compound	system	method	remark	result
bare W(110)	C atom (bonded to 2 H and 2 C; C-C 1.52 Å) of intact adsorbed BuNH2, coverage 0.88 per nm²	r2SCAN+rVV10	-	r(C-H) 1.10 Å; vertical offset Δz from the highest non-H atom of the pre-adsorption surface 3.8 Å
Be segregated at the Σ5 (310)[001] symmetric tilt grain boundary in fcc Cu	1 solute atom per 0.81 nm²	r2SCAN	not checked against measurements	FS segregation energy with the solute staying at the site exposed by cleavage, substitutional site in bulk Cu as zero (negative = bound) -0.02 eV
amorphous oxide with a metal composition of In:Ga:Zn = 2:1:3	O atom (bonded to 2 In, 1 Ga and 1 Zn; 3.16 Å from the defect) at an O vacancy (charge +2; the missing O was bonded to 3 In and 1 Zn; nearest metals In at 2.1 Å, In at 2.4 Å, In at 2.7 Å, Zn at 2.8 Å and Zn at 3.4 Å)	r2SCAN	not checked against measurements; a learned potential made the glass; includes a lasting rearrangement of the glass; without the cell's charged background, about 0.2 eV higher per unit of positive charge; with the core hole its sign may differ	initial-state oxygen 1s core-electron binding energy minus its mean value in the film without defects 0.65 eV; ΔEB(O 1s, initial state) with respect to the same site in the defect-free cell 0.32 eV
diamond cubic elemental silicon	sodium–gold complex (Na_{i}–Au_{Si}), charge +1, spin 1/2, about Cs symmetry, nucleus: Si with 3 Si at 2.28 to 2.47 Å, 1 Au at 2.49 Å and 1 Na at 2.57 Å, 3.84 Å from the atom with the most spin	PBEsol on HSE06 geometries	the ground state is unsure	spin density integrated over the atom's Voronoi cell 0.011 electrons
the first transition state in the aqueous cleavage of the Si-O bond of Si(OSiH3)2(OH)-OH (a cluster model of SiO2) by H2F3⁻	3 further explicit waters, etchant at 1 mol/L, associative path; at this point: Si-F forms and H transfer	ωB97M-V/SMD//B3LYP-D4	-	Si-O Wiberg bond order (bond to the leaving group) 0.61; partial charge on the central Si from IAO population analysis 1.91 e; leaving O atom charge (IAO) -0.84 e; Wiberg index of the developing Si···F bond 0.22
BCl3 adsorbed on fluorinated α-Al2O3(1-102) with 8.2 terminal F and 8.2 bridging F per nm²	molecular adsorption, coverage 0.82 nm⁻²	rev-vdW-DF2//r2SCAN+rVV10	not checked against measurements; the surface is metastable, as it has a lower form; a bond of the surface opens	energy of adsorption, negative when adsorption is favorable -0.55 eV
C-site vacancy close to the SiO2/4H-SiC interface, model 3 with SiO2 on both polar faces	1.2 Å from the SiO2/4H-SiC(0001) interface (Si face, interface 1), on the SiC side, site bonded to 4 Si	HISS	one site in one model; the defect moves or rebonds away from this site; the same calculation in HSE06 missed its lab check	effective correlation energy U (negative for negative-U behavior), charge state +1 -0.24 eV; effective correlation energy U (negative for negative-U behavior), charge state 0 1.61 eV
rhombohedral dibismuth triselenide	sulfur substituting for selenium (SSe), lattice site of multiplicity 3 and Wyckoff letter a, bonded to 6 Bi, bond lengths averaging 3.07 Å	r2SCAN+rVV10	-	net atomic charge of S from Bader analysis, defect charge state 0 -1.02 e